DFT results

compound & space group & case & theory & remark & result & experimental value \\
\hline
WN & P63/mmc & neutral W vacancy (site 1 of 2), 32-atom cell & GGA-PBEsol & - & density of states N(E) averaged over approximately E$_F$ ± 0.4 eV 0.331 states/eV per atom & - \\
Si$_2$GeC & P-4m2 & - & GGA-PBE & - & crystallographic density D$_x$ 3.827 g/cm3; mean nearest-neighbour distance 2.078 Å; Ge–neighbour distance averaged over the 4 closest atoms 2.330 Å; C–neighbour distance averaged over the 4 closest atoms 1.994 Å & - \\
TiTaC2 & R-3m & (10-10) surface, 5.4 Å film & PET-OMAD-S (machine-learned potential) & - & surface energy per unit area 4.12 J m-2 & - \\
CaMgSi & Pnma & (010) surface, 11.0 Å film & PBEsol+D3(BJ) & doubtful: it includes the strain energy of another functional's geometry & surface energy per unit area 1.40 J m-2 & - \\
GeBiSb$_3$Te$_7$ & P3m1 & - & DFT-LDA & - & calculated electronic gap between occupied and empty levels 0.184 eV & - \\
hcp yttrium & P6$_3$/mmc & (0001)-oriented surface, 16.7 Å thick layer & GGA-PBEsol & - & WF 3.32 eV & Y (hcp, P63/mmc): work function 3.1 eV (polycrystal) \\
Hf3ZrC2N2 & I4/mmm & S substituting for N, 1 in 8 & r²SCAN & - & density of states N(E) averaged over approximately E$_F$ ± 0.4 eV 0.213 states/eV per atom & - \\
Mo & Im-3m & (110) surface, 19.8 Å film & GGA-PBEsol & doubtful: it includes the strain energy of another functional's geometry & surface energy per unit area 3.23 J m-2 & Mo (bcc, Im-3m): mean surface energy 2.2 J/m² \\
HfSiC$_2$ & - & (11-20)-oriented film, slab thickness of about 10 Å, indexed in the ordered cell, Hf atoms nearest the surface replaced with Ta & r²SCAN & - & density of states N(E) averaged over approximately E$_F$ ± 0.2 eV 0.194 states/eV per atom & - \\
Li9P2N & R-3m & - & DFT-LDA & - & average ε$_∞$ 5.627; isotropically averaged refractive index n(λ → ∞) 2.372 & - \\
ordered Ga$_{0.5}$Al$_{0.5}$P$_{0.5}$Sb$_{0.5}$ & Cm & neutral aluminum-on-gallium antisite ($\mathrm{Al_{Ga}}$), -1.5% biaxial epitaxial strain on (10-10) (ordered-phase indexing), 36-atom simulation cell, elemental phases as reference & r²SCAN & - & E$_{form}$ -0.11 eV & - \\
Ge2InSbSe5 & P3m1 & neutral Ge interstitial, 36-atom cell, from the pure elements & PET-OMat-S (machine-learned potential) & doubtful: it includes the strain energy of another functional's geometry & E$_{form}$ 0.46 eV & - \\